monoclinic ZnCm₂TiO₆ in P2₁/c by r2SCAN => electron band mass 4.80 m₀
monoclinic Tl₂PaU₂Se₆ in C2/m by r2SCAN+rVV10 => electron band mass 1.90 m₀
cubic RaSrCaSeO₆ in F4̄3m by r2SCAN => electron band mass 0.53 m₀
rhombohedral CaMnF₆ in R3̄ by r2SCAN+U => electron band mass 8.50 m₀
Cu2HfSe3 in P21/m by r2SCAN+rVV10 => electron band mass 0.58 m₀
CsLiSeCl6 in P312 by r2SCAN+rVV10 => electron band mass 8.40 m₀
monoclinic K₂InSi₄O₁₀(OH) in P2₁/m by r2SCAN => electron band mass 0.51 m₀
BaHg2O2Cl2 in P4/mbm by r2SCAN => electron band mass 0.41 m₀